{"formula": "tetragonal AuRuTi2(110) slab", "sg": "#123", "case": "10.7 Å thick", "xc": "HSE12s+SOC", "remark": "doubtful", "density of states within about 0.2 eV of the Fermi level [states/eV per atom]": 0.701}
{"formula": "Ca3AuSn3Ge2", "sg": "P-62m", "xc": "HSE06", "density of states within about 0.2 eV of the Fermi level [states/eV per atom]": 0.331}